Computed values

germanium adatom on aluminum (100) by transition-state theory on PBEsol with r2SCAN+rVV10's prefactor (remark: the same calculation in r2SCAN+rVV10 missed its lab check on barriers; the prefactor is assumed, and may be tenfold off) -> exchange rate per path with a surface atom at 25 °C 94 s⁻¹, exchange rate per path with a surface atom at 100 °C 12000 s⁻¹, exchange rate per path with a surface atom at 250 °C 3.1e+06 s⁻¹, exchange rate per path with a surface atom at 400 °C 6.6e+07 s⁻¹